## WTi2 (space group I4/mmm, No. 139), neutral Ti_W defect, 27-atom simulation cell, Ti-rich chemical potentials
r2SCAN results
defect formation enthalpy ΔH_f: 0.01 eV

## Zn2Rh3Mo(1 0 1) slab (space group P4/mmm, No. 123), film 10.9 angstroms in thickness
HSE06 results
DOS within ~0.2 eV of E_F: 0.444 states/eV per atom